DFT results

LiPd7As2 in I4/mmm by r2SCAN → magnetic moment 0.00 μ_B/atom
monazite-type YPO4 by HSE06 → magnetic moment 0.00 μ_B/atom
NdPd2Si in Pnma by r2SCAN (remark: 4f moments left out) → magnetic moment 0.00 μ_B/atom
Bi2Sn2Se5 in P-3m1 by vdW-DF-cx → magnetic moment 0.00 μ_B/atom